At the DFT (PBEsol) level, a neutral C vacancy (site 2 of 2) in Nb5TiC6 [C2/m] (36-atom cell) shows a density of states within about 0.4 eV of the Fermi level of 0.341 states/eV per atom.

At the r2SCAN meta-GGA level, CdZnGeO4 [I212121] shows a lattice constant a of 6.918 Å, a lattice constant b of 7.024 Å and a lattice constant c of 7.586 Å.

At the r2SCAN meta-GGA level, substitutional tungsten on the tantalum site in K₃ScTa₂O₉ [No. 164] (1 of 6 replaced) shows a lattice constant a of 5.716 Å, a lattice constant c of 7.017 Å, a mean distance from the doped site to its 6 nearest neighbours of 1.929 Å and a change in volume per atom of -0.788 %.

According to r2SCAN meta-GGA, neutral interstitial hydrogen in Nb₁₄WZn [No. 123] (32-atom supercell, elemental reference states) has a formation energy of -0.43 eV.

According to r2SCAN+rVV10, Sb2SSeTe [C2/m] (remark: doubtful: it includes the strain energy of another functional's geometry) has a formation energy of -0.25 eV/atom.

At the r2SCAN meta-GGA level, a neutral lead-on-selenium antisite defect (site 3 of 3) in Pb₃SnSe₄ [No. 31] (32-atom supercell) shows a calculated gap between filled and empty levels of 0.000 eV.

According to DFT-LDA, Hf₈C₃N₃S₂ [No. 164] has a density of states within about 0.4 eV of the Fermi level of 0.286 states/eV per atom.

According to vdW-DF-cx, substitutional antimony on the silicon site in SiSTe [No. 2] (1 of 12 replaced) (remark: doubtful: it includes the strain energy of another functional's geometry) has a substitution energy of 1.32 eV.

According to optB88-vdW, substitutional zirconium on the niobium site in NbMoAl₆ [No. 12] (1 of 4 replaced) has a density of states within about 0.4 eV of the Fermi level of 0.277 states/eV per atom, a spin polarisation near the Fermi level of 16.00 %, a net spin moment of the cell of 1.754 μB and a largest spin moment on one atom of 0.375 μB.

At the r2SCAN meta-GGA level, Cu₃NiTe₄ [No. 215] shows a bulk modulus of 30 GPa.

At the r2SCAN meta-GGA level, In substituting for Ge (site 4 of 5) in SnGe5Te6 [Cm] (1 in 15) shows a lattice constant a of 7.860 Å, a lattice constant b of 4.248 Å, a lattice constant c of 20.96 Å, a mean distance from the doped site to its 6 nearest neighbours of 3.133 Å and a change in volume per atom of 0.669 %.

According to r2SCAN meta-GGA, a neutral tantalum-on-indium antisite defect in InTaO₄ [No. 109] (24-atom supercell) (remark: doubtful: the moment doesn't fit the electron count, so bands are partly filled on this k-mesh) has a reflectance at 589 nm of 9.406 %, a refractive index at 589 nm of 1.881, an extinction coefficient at 589 nm of 0.068, a refractive index at 193 nm of 2.006 and an extinction coefficient at 193 nm of 1.454.

According to r2SCAN meta-GGA, substitutional cobalt on the iron site in D019 Fe₃Ge [No. 194] (1 of 18 replaced) has a density of states within about 0.4 eV of the Fermi level of 0.544 states/eV per atom, a spin polarisation near the Fermi level of -22.53 %, a net spin moment of the cell of 42.57 μB and a largest spin moment on one atom of 2.540 μB.

At the AM05 level, substitutional silver on the cadmium site (site 4 of 6) in Cd₂STe [No. 6] (1 of 12 replaced) (remark: doubtful: the moment doesn't fit the electron count, so bands are partly filled on this k-mesh) shows a net spin moment of the cell of 0.549 μB and a largest spin moment on one atom of 0.119 μB.

According to r2SCAN meta-GGA, substitutional titanium on the vanadium site in MgVO₂ [No. 141] (1 of 8 replaced) has a lattice constant a of 6.023 Å, a lattice constant c of 8.481 Å, a mean distance from the doped site to its 6 nearest neighbours of 2.182 Å and a change in volume per atom of 0.161 %.

According to DFT-LDA, substitutional boron on the carbon site (3-fold site) in Y₂Cr₂C₃ [No. 12] (1 of 12 replaced) has a density of states within about 0.4 eV of the Fermi level of 0.625 states/eV per atom.

At the r2SCAN+SOC level, a neutral vacant barium site in Ba₂MgCu₂ [No. 127] (40-atom supercell) shows a density of states within about 0.4 eV of the Fermi level of 0.637 states/eV per atom.

According to vdW-DF-cx, FeSi-type PtAl (remark: doubtful) has a density of states within about 0.4 eV of the Fermi level of 0.198 states/eV per atom.

According to r2SCAN+SOC, MoRu5 [Amm2] has a density of states within about 0.4 eV of the Fermi level of 0.841 states/eV per atom.

According to PET-OMAD-S (machine-learned potential), CsTlCu₂Ti₂Se₆ [No. 6] has an energy of mixing from TlCuTiSe3 and CsCuTiSe3 in the P21/m structure of 8.855 meV/atom.

According to BEEF-vdW, Pb₅Se₄Te(010) surface [No. 71] (slab thickness = 9.3 Å) (remark: doubtful: it includes the strain energy of another functional's geometry) has a surface energy of 0.27 J/m2.

According to WC, Zn₂OS [No. 122] has a calculated smallest direct gap of 1.263 eV.

According to PET-OMAD-S (machine-learned potential), BaAgAl2 [C2/m] has a shear modulus (Hill average) of 27.10 GPa, a Young's modulus (Hill average) of 66.83 GPa, a Poisson's ratio (Hill average) of 0.233, a longitudinal speed of sound in a polycrystal of 4.018 km/s, a transverse speed of sound in a polycrystal of 2.371 km/s and an elastic Debye temperature of 264.8 K.

At the AM05+U level, MgTi2O4 [Cmcm] shows a density of states within about 0.4 eV of the Fermi level of 0.418 states/eV per atom.

At the r2SCAN meta-GGA level, Ti₄SnC₂P [No. 187] shows a volume of 13.7 Å³/atom.

At the r2SCAN+rVV10 level, As substituting for P (site 1 of 3) in Y2Co12P7 [P-6] (1 in 14) (remark: doubtful: it includes the strain energy of another functional's geometry) shows a substitution energy of 1.09 eV.

At the DFT (PBEsol) level, MnFe₂Ni(112̄0) surface [No. 156] (slab thickness = 6.1 Å) (remark: doubtful: the cells may differ in a second way, such as a distortion that only some of them made, so their differences needn't come from the stated change) shows a surface energy of 3.09 J/m2.

At the MACE-MPA-0 (machine-learned potential) level, Ti₂NbIn(110) surface [No. 123] (slab thickness = 7.1 Å) shows a surface energy of 1.58 J/m2.

According to r2SCAN+rVV10, Ti₃Cu₂O(001) surface [No. 213] (slab thickness = 10.0 Å) has a work function of 3.91 eV.

According to r2SCAN meta-GGA, a neutral vacant oxygen site (site 1 of 3) in BaO₆Br₂ [No. 15] (36-atom supercell, elemental reference states) has a formation energy of 0.73 eV.

According to DFT (PBEsol), substitutional germanium on the manganese site (4-fold site) in cubic quadruple perovskite LaMn₇O₁₂ (1 of 14 replaced) has a density of states within about 0.4 eV of the Fermi level of 0.415 states/eV per atom, a spin polarisation near the Fermi level of -16.28 %, a net spin moment of the cell of 51.8 μB and a largest spin moment on one atom of 3.489 μB.

At the r2SCAN+D3(BJ) level, a neutral vacant oxygen site (next to 4 Mg) in Mg₃Sn₂ZnO₆ [No. 6] (24-atom supercell, elemental reference states) shows a formation energy of 5.99 eV.